Calculated properties

Formula, Space group, Case, Theory, Remark, Result
CdSrO2, Pnma, -, r2SCAN meta-GGA, -, E_form -2.13 eV atom⁻¹
SiGe, Pmm2, -, DFT (PBEsol), -, "lowest ω_opt(Γ) (< 0 if imaginary) 92.30 cm⁻¹; κ_l,avg (300 K) 52.79 W m-1 K-1; lattice thermal conductivity (κ_xx + κ_yy + κ_zz)/3 at 300 K with one isotope per element 60.28 W m-1 K-1"
CdScSe2, P4/mmm, -, PET-OMat-S (machine-learned potential), without LO-TO splitting, ω_max(Γ) 191 cm⁻¹
AlPtHf, P63/mmc, on the lattice of TiPtAl, HSE06 hybrid DFT, without LO-TO splitting, ω_max(Γ) 368 cm⁻¹
AgSrPO4, I-4, on the lattice of CaAgPO4, PBE0, -, calculated band-gap energy 4.75 eV
Au2RbCs5Br4, C2, -, DFT (PBEsol), -, V/N 45.1 Å³/atom
Hf2Te5Se, Pm, -, BEEF-vdW, -, average DOS within approximately ±0.4 eV of the Fermi level 0.282 states/eV per atom; excess enthalpy over a mechanical mixture of P21/m HfSe3 and P21/m HfTe3 7.251 meV atom⁻¹
PtZn2Al, P63/mmc, -, BLYP, -, V/N 16.9 Å³/atom
Al2Ga3BAs6, P3m1, -0.8% biaxial strain in the (0001) plane, r2SCAN meta-GGA, without LO-TO splitting, ω_max(Γ) 641 cm⁻¹
AlGaAs2, P3m1, +1% biaxial strain in the (0001) plane, r2SCAN meta-GGA, -, perpendicular strain ε_⊥ along the (0001) normal -0.376 %
Ti2Pt2GePb, R3m, -, r2SCAN meta-GGA, -, m_e* 1.75 m₀
YIrAl4Si2, P4/mmm, -, PET-OMAD-S (machine-learned potential), -, G_VRH 46.58 GPa; aggregate Young's modulus Y (VRH) 121.8 GPa; second-order elastic constant C11 163.1 GPa; second-order elastic constant C12 73.32 GPa; second-order elastic constant C13 77.71 GPa; second-order elastic constant C33 162.4 GPa